Q: What does BLYP give for WTi₂O₆ (tungsten titanium oxide) (space group C2)?
A: The magnetic moment is 0.13 Bohr magnetons per atom.